Calculated properties

1. subsurface N migration toward the (0001) surface of Ru, subsurface (up to 2.15 Å deep) → surface, most stable site of each, for the weakest-bound N at 10.5 atoms/nm² (6/cell), others still adsorbed: RPBE + harmonic transition-state theory on rescaled rev-vdW-DF2 geometries and vibrations (remark: not checked against measurements) log₁₀(k/s⁻¹) at 200 °C 0.5, log₁₀(k/s⁻¹) at 300 °C 2.8, log₁₀(k/s⁻¹) at 400 °C 4.3
2. porous methylated silica glass (SiCOH) containing two CH3 groups per three Si (modeled by Si₂₇C₁₈O₄₅H₅₄), reaction Si-CH3 + H2 → Si-H + CH4 of one molecule with one Si-CH3 bond, one bond chosen for a low TS, 1.84 Å long, coordination 3 O + 1 C at the attacked Si and 3 H + 1 Si at the leaving C, angles to the bond at that C 109°, 111°, 112°: transition-state theory on r2SCAN+rVV10 (remark: not checked against measurements; the glass is a bond-switching model; other bonds change too; may be several orders of magnitude too high; no tunnelling or back reaction) lg k at 25 °C (rate constant k in s⁻¹, reactant molecule already beside the bond) -41.1, log10 of the rate in s⁻¹, normalized per bond, at the equilibrium gas loading for 1 bar and 25 °C -43.7
3. inward diffusion of O at the Al/Ir-terminated IrAl(110) surface, 2.0 O atoms/nm², from its most stable site up to 2.15 Å deep to that 2.15 to 4.3 Å deep: BEEF-vdW + harmonic transition-state theory on rescaled rev-vdW-DF2 geometries and vibrations (remark: not checked against measurements; a whole plane shifted sideways, so it may depend on the slab's size) log₁₀(k/s⁻¹) at 200 °C 5.2, log₁₀(k/s⁻¹) at 300 °C 6.6, log₁₀(k/s⁻¹) at 400 °C 7.6
4. amorphous-phase Si₂N₂O, reaction Si-O + HBr → Si-Br + H-O of one molecule with one Si-O bond, attack on Si bonded to 3 O and 1 N, cleaving one typical 1.6 Å bond to O that bridges 2 Si at 145°: transition-state theory on r2SCAN+rVV10 (remark: not checked against measurements; a learned potential made the glass; other bonds change too; may be several orders of magnitude too high; the attacked bond doesn't fully break; no tunnelling or back reaction) lg k at 25 °C (rate constant k in s⁻¹, reactant molecule already beside the bond) -5.0, log10 of the rate in s⁻¹, normalized per bond, at the equilibrium gas loading for 1 bar and 25 °C -63.1
5. subsurface O migration toward the (111) surface of Cu, O areal density 2.0 nm⁻², from the energetically preferred site 2.15–4.3 Å below the surface to that in the top 2.15 Å: rev-vdW-DF2 + harmonic transition-state theory log₁₀(k/s⁻¹) at 200 °C 3.5, log₁₀(k/s⁻¹) at 300 °C 5.1, log₁₀(k/s⁻¹) at 400 °C 6.2
6. subsurface O migration toward the (111) surface of Al, 2.0 oxygen atoms per square nanometer, reaching the best surface site from the best buried site no deeper than 2.15 Å: RPBE + harmonic transition-state theory on rescaled rev-vdW-DF2 geometries and vibrations log₁₀(k/s⁻¹) at 200 °C 2.4, log₁₀(k/s⁻¹) at 300 °C 4.3, log₁₀(k/s⁻¹) at 400 °C 5.6
7. the gas-phase reaction Al(C2H5)Br2 → AlHBr2 + C2H4: transition-state theory on CCSD(T)//PBE0-D3(BJ) with Lindemann falloff (remark: the same calculation in ωB97M-V missed its lab check on main-group rates) log10 of the pressure-dependent rate constant in s⁻¹ at 300 °C and 100 Pa of N₂ -1.8
8. the gas-phase reaction Al(CH3CH(CH2)CH3)2Cl → Al(CH3CH(CH2)CH3)(CH3)Cl + CH3CHCH2: transition-state theory on ωB97M(2)//PBE0-D3(BJ) with Lindemann falloff (remark: the same calculation in ωB97M-V missed its lab check on main-group rates) log10 of the pressure-dependent rate constant in s⁻¹ at 300 °C and 100 Pa of N₂ -1.5
9. H diffusion into the Al/Rh-terminated RhAl(110) surface, the most weakly bound atom of an adsorbed layer of 10.6 H atoms/nm² (8 per cell), with the others left on the surface, from its most stable site on the surface to that up to 2.15 Å deep, no tunneling: rev-vdW-DF2 + harmonic transition-state theory (remark: not checked against measurements; rough, as the saddle is mainly a motion of other atoms) log₁₀(k/s⁻¹) at 200 °C 1.1, log₁₀(k/s⁻¹) at 300 °C 3.2, log₁₀(k/s⁻¹) at 400 °C 4.6
10. gas-phase reaction CH2CHCHCH2 → CH2CCCH2 + H2: transition-state theory on PBE0-D3(BJ) with Lindemann falloff (remark: the same calculation in ωB97M-V missed its lab check on main-group rates) log10 of the pressure-dependent rate constant in s⁻¹ at 300 °C and 100 Pa of N₂ -28.7
11. amorphous SiOCN containing 11 atomic percent hydrogen (modeled as Si₄₀O₄₀N₁₈C₁₀H₁₄), reaction Si-N + H2 → Si-H + H-N of one molecule with one Si-N bond, attack on one representative Si center with 2 O, 1 N and 1 C neighbors, breaking its 1.73 Å bond to the N that bridges 3 Si at 116° and 118° to that bond: transition-state theory on r2SCAN+rVV10 (remark: not checked against measurements; the glass is a bond-switching model; may be several orders of magnitude too high; the attacked bond doesn't fully break; no tunnelling or back reaction) lg k at 25 °C (rate constant k in s⁻¹, reactant molecule already beside the bond) -37.9, log10 of the rate in s⁻¹, normalized per bond, at the equilibrium gas loading for 1 bar and 25 °C -39.4
12. amorphous-phase CaMgSi₂O₆, reaction Mg-O + H2O → Mg-OH + H-O of one molecule with one Mg-O bond, at one 2.02 Å bond picked for a low transition state and for a low product, with the attacked Mg bonded to 5 O, and the leaving O to 1 Si, 1 Mg and 1 Ca at angles of 88° and 118° to the bond: transition-state theory on r2SCAN+rVV10 (remark: not checked against measurements; a learned potential made the glass; other bonds change too; the search is unsure in glasses with a metal; includes the molecule's move from another atom, where it may react more easily; the attacked bond doesn't fully break; no tunnelling or back reaction) lg k at 400 °C (rate constant k in s⁻¹, reactant molecule already beside the bond) 11.2, lg k at 900 °C (rate constant k in s⁻¹, reactant molecule already beside the bond) 12.0
13. a-Si:H (10% H, H₁₂Si₁₀₈ cell), reaction Si-Si + H2O → Si-OH + H-Si of one molecule with one Si-Si bond, at one 2.45 Å bond picked for a low transition state, with the attacked Si bonded to 1 H and 3 Si, and the leaving Si to 4 Si at angles of 109°, 119° and 122° to the bond: transition-state theory on r2SCAN+rVV10 (remark: not checked against measurements; a learned potential made the glass; may be several orders of magnitude too high; no tunnelling or back reaction) lg k at 25 °C (rate constant k in s⁻¹, reactant molecule already beside the bond) -7.4
14. inward diffusion of B at the Rh(111) surface, 1.8 B atoms/nm², from its most stable site up to 2.15 Å deep to that 2.15 to 4.3 Å deep: r2SCAN+rVV10 + harmonic transition-state theory on rescaled rev-vdW-DF2 geometries and vibrations (remark: not checked against measurements; the slab may have a lower magnetic state) log₁₀(k/s⁻¹) at 200 °C -19.9, log₁₀(k/s⁻¹) at 300 °C -14.2, log₁₀(k/s⁻¹) at 400 °C -10.1
15. B-doped silica glass with B/Si = 4/15 (simulated as Si₃₀B₈O₇₂), reaction B-O + HF → B-F + H-O of one molecule with one B-O bond, at one 1.37 Å bond of the attacked BO3 unit, selected for low transition-state energy, the leaving O bridging 1 B and 1 Si at an angle of 124°: transition-state theory on r2SCAN+rVV10 (remark: not checked against measurements; the glass is a bond-switching model; may be several orders of magnitude too high; no tunnelling or back reaction) lg k at 25 °C (rate constant k in s⁻¹, reactant molecule already beside the bond) -1.2, log10 of the rate in s⁻¹, normalized per bond, at the equilibrium gas loading for 1 bar and 25 °C -1.2
16. inward diffusion of O at the Al-terminated Al3Ti(110) surface, 1.4 O atoms/nm², from its most stable site on the surface to that up to 2.15 Å deep: r2SCAN+rVV10 + harmonic transition-state theory on rescaled rev-vdW-DF2 geometries and vibrations (remark: not checked against measurements) log₁₀(k/s⁻¹) at 200 °C -7.3, log₁₀(k/s⁻¹) at 300 °C -3.7, log₁₀(k/s⁻¹) at 400 °C -1.3